Computed values

Formula  Space group  Case  Theory  Remark  Result
cubic Ta4SiSe8 (001)  F-43m, no. 216  5.2 Å film  DFT-LDA  -  density of electronic states g(E) within roughly 0.2 eV on either side of the Fermi level 0.616 states/eV per atom
rhombohedral Ba3SrPt3  R-3, no. 148  neutral Sr interstitial (Sr_i), 28-atom cell, from the pure elements  DFT (r2SCAN)  -  formation energy E_f -0.82 eV
InGa4N5  P1  -  PET-OMat-S (machine-learned potential)  -  mean atomic volume 12.5 A^3/atom
rhombohedral AuCrTe2 (11-20)  R-3m, no. 166  9.9 Å film  DFT-LDA  doubtful: it includes the strain energy of another functional's geometry  γ_surf 0.55 J m-2
CsMo3S3  P63/m  (0001) surface, 6.6 Å film  DFT-LDA  doubtful: it includes the strain energy of another functional's geometry  γ_surf 1.09 J m-2
monoclinic Ga6N3As2Sb  Cm, no. 8  substitutional Fe impurity at the Ga site (Fe_Ga) (site 4 of 6), 1 in 18  hybrid DFT (HSE06)  doubtful: it includes the strain energy of another functional's geometry  substitutional energy -0.44 eV
triclinic Lu4Zr3O12  P1, no. 1  substitutional Sc impurity at the Lu site (Sc_Lu) (site 4 of 4), 12.5% Sc  hybrid DFT (HSE06)  -  calculated widest band gap in the vicinity of the Fermi level 5.969 eV; calculated energy separation between the highest filled and lowest empty states 5.969 eV
6H-SiC  P63mc  Pd substituting for Si (site 3 of 3), 1 in 24  r2SCAN+rVV10  -  substitutional energy 5.24 eV
tetragonal ScTiPd2  P4/mmm, no. 123  neutral vacancy on the Pd sublattice (V_Pd), 32-atom cell  HISS  -  density of electronic states g(E) within roughly 0.4 eV on either side of the Fermi level 0.610 states/eV per atom
tetragonal RhCo2Al3  P4/mmm, no. 123  neutral Co-on-Rh antisite (Co_Rh), 24-atom cell  DFT (r2SCAN)  doubtful  density of electronic states g(E) within roughly 0.4 eV on either side of the Fermi level 0.253 states/eV per atom; DOS spin polarization near E_F 6.13 %; net spin magnetisation per cell 0.247 μ_B; largest local magnetic moment (spin contribution) 0.925 μ_B
tetragonal ScNbGe (001)  I4/mmm, no. 139  14.8 Å film  r2SCAN+SOC  -  γ_surf 1.01 J m-2
monoclinic Fe10CoPd  C2/m, no. 12  -  r2SCAN+rVV10  -  calculated VBM–CBM gap 0.00 eV